Simulation summary

[PW91] LiMg2 (P63/mmc), +2% uniaxial strain along [0001]: strain energy per atom = 1.579 meV atom⁻¹, uniaxial tensile stress (negative in compression) = 1.225 GPa
[LDA] S₄SnZr, freestanding sheet, in-plane ε_xx = ε_yy = -0.5%: strain energy per atom = 0.731 meV atom⁻¹, mean in-plane stress (σ_xx + σ_yy)/2 (negative in compression) = -0.442 N/m
[RPBE] BaSiO₃ (barium metasilicate) (Amm2), (001) plane strained biaxially by +1%: strain energy per atom = 1.790 meV atom⁻¹, half-trace of the in-plane stress tensor (compression negative) = 2.003 GPa
[GGA-PBEsol] paraelectric lithium metatantalate, -1% strain applied along the [0001] axis: strain energy per atom = 0.713 meV atom⁻¹, uniaxial tensile stress (negative in compression) = -2.235 GPa